{"formula": "W5Nb2", "sg": "R-3m", "case": "biaxial ε∥ = -0.5%, (0001) plane", "xc": "PET-MAD-S 1.6 (machine-learned potential)", "strain energy per atom [meV atom⁻¹]": 0.905, "mean biaxial stress (tension positive) [GPa]": -1.754}
{"formula": "ZrRhNiCu", "sg": "Pmmm", "case": "+3% uniaxial strain along [001]", "xc": "PET-OMAD-S (machine-learned potential)", "strain energy per atom [meV atom⁻¹]": 7.566, "uniaxial stress (tension positive) [GPa]": 5.581}
{"formula": "B4N2PAs", "sg": "R3m", "case": "uniaxial [0001] strain of -0.5%", "xc": "GFN1-xTB (tight binding)", "strain energy per atom [meV atom⁻¹]": 0.387, "uniaxial stress (tension positive) [GPa]": -2.682}
{"formula": "BiAgF4", "sg": "I41/amd", "case": "biaxial ε∥ = +2.4%, (001) plane", "xc": "PBEsol+D3", "strain energy per atom [meV atom⁻¹]": 6.612, "mean biaxial stress (tension positive) [GPa]": 2.825}
{"formula": "AgAu2Cu2", "sg": "C2/c", "case": "(001) biaxial strain, ε∥ = +1.5%, ε⊥ = 0", "xc": "EAM (force field)", "strain energy per atom [meV atom⁻¹]": 6.369, "mean biaxial stress (tension positive) [GPa]": 4.339}
{"formula": "ordered Sc0.25Al0.75N", "sg": "P3m1", "case": "biaxial ε∥ = -0.5%, (0001) plane", "xc": "r2SCAN+rVV10", "strain energy per atom [meV atom⁻¹]": 0.682, "mean biaxial stress (tension positive) [GPa]": -1.889}
{"formula": "ordered AlP0.5As0.5", "sg": "P-4m2", "case": "+2.4% [001] uniaxial strain, lateral dimensions fixed", "xc": "DFT-LDA", "strain energy per atom [meV atom⁻¹]": 4.538, "uniaxial stress (tension positive) [GPa]": 2.886}
{"formula": "AlGaSb2O8", "sg": "P2", "case": "-0.5% biaxial strain in the (001) plane", "xc": "DFT (PBEsol)", "strain energy per atom [meV atom⁻¹]": 0.597, "mean biaxial stress (tension positive) [GPa]": -1.864}
{"formula": "Sn3Pt2S8Se2", "sg": "P3m1", "case": "-0.5% uniaxial strain along [11-20]", "xc": "optPBE-vdW", "strain energy per atom [meV atom⁻¹]": 0.220, "uniaxial stress (tension positive) [GPa]": -0.584}
{"formula": "AuLa2LiO2Se2", "sg": "P-4m2", "case": "biaxial ε∥ = +0.8%, (001) plane", "xc": "vdW-DF-C09", "strain energy per atom [meV atom⁻¹]": 1.067, "mean biaxial stress (tension positive) [GPa]": 1.105}
{"formula": "InPbCsCl6", "sg": "P312", "case": "-2.4% [11-20] uniaxial strain, lateral dimensions fixed", "xc": "DFT (r2SCAN)", "strain energy per atom [meV atom⁻¹]": 1.610, "uniaxial stress (tension positive) [GPa]": -0.581}
{"formula": "CuO (copper(II) oxide)", "sg": "P42/mmc", "case": "+2.4% [001] uniaxial strain, lateral dimensions fixed", "xc": "PET-MAD-S 1.6 (machine-learned potential)", "strain energy per atom [meV atom⁻¹]": 7.579, "uniaxial stress (tension positive) [GPa]": 9.237}
{"formula": "Cs2GeCl5I", "sg": "I4mm", "case": "biaxial ε∥ = -0.75%, (110) plane", "xc": "DFT (r2SCAN)", "strain energy per atom [meV atom⁻¹]": 0.224, "mean biaxial stress (tension positive) [GPa]": -0.146}
{"formula": "Se (elemental selenium)", "sg": "P3121", "case": "under +1.5% shear between [11-20] and [0001]", "xc": "r2SCAN+D3(BJ)", "strain energy per atom [meV atom⁻¹]": 0.416, "shear stress [GPa]": 0.328}
{"formula": "Si3Ge2Sn", "sg": "I-4m2", "case": "-3.6% [001] uniaxial strain, lateral dimensions fixed", "xc": "GFN1-xTB (tight binding)", "strain energy per atom [meV atom⁻¹]": 11.27, "uniaxial stress (tension positive) [GPa]": -4.222}
{"formula": "Pd3Co", "sg": "P4/mmm", "case": "biaxial ε∥ = +1%, (001) plane", "xc": "SOGGA", "remark": "doubtful", "strain energy per atom [meV atom⁻¹]": 1.586}
{"formula": "ordered In0.2Ga0.8P0.6As0.4", "sg": "R3m", "case": "+1.5% [11-20] uniaxial strain, lateral dimensions fixed", "xc": "GFN1-xTB (tight binding)", "strain energy per atom [meV atom⁻¹]": 1.822, "uniaxial stress (tension positive) [GPa]": 1.637}
{"formula": "fluorite calcium difluoride", "case": "uniaxial [110] strain of +0.75%", "xc": "PET-OMat-S (machine-learned potential)", "strain energy per atom [meV atom⁻¹]": 0.223, "uniaxial stress (tension positive) [GPa]": 0.676}
{"formula": "TaLaCa2O6", "sg": "C2/m", "case": "under +3.38% shear between [100] and [010]", "xc": "MACE-MPA-0 (machine-learned potential)", "strain energy per atom [meV atom⁻¹]": 1.037, "shear stress [GPa]": 0.682}
{"formula": "Ca4H6BrCl", "sg": "C2/m", "case": "biaxial ε∥ = +0.75%, (010) plane", "xc": "SevenNet-0 (machine-learned potential)", "strain energy per atom [meV atom⁻¹]": 0.348, "mean biaxial stress (tension positive) [GPa]": 0.504}
{"formula": "CuPN2", "sg": "I-42d", "case": "uniaxial [001] strain of -2.4%", "xc": "PET-OMat-S+D3(BJ) (machine-learned potential)", "strain energy per atom [meV atom⁻¹]": 3.184, "uniaxial stress (tension positive) [GPa]": -4.458}
{"formula": "ordered Ga0.5Al0.5P", "sg": "P3m1", "case": "uniaxial [11-20] strain of +3%", "xc": "DFT (PBEsol)", "strain energy per atom [meV atom⁻¹]": 7.038, "uniaxial stress (tension positive) [GPa]": 3.675}
{"formula": "T′-lanthanum copper oxide", "case": "(110) biaxial strain, ε∥ = +3%, ε⊥ = 0", "xc": "PET-MAD-S 1.6 (machine-learned potential)", "strain energy per atom [meV atom⁻¹]": 23.16, "mean biaxial stress (tension positive) [GPa]": 8.242}
{"formula": "B20 AlPd", "case": "biaxial ε∥ = -1%, (001) plane", "xc": "MEAM (force field)", "strain energy per atom [meV atom⁻¹]": 1.891, "mean biaxial stress (tension positive) [GPa]": -2.272}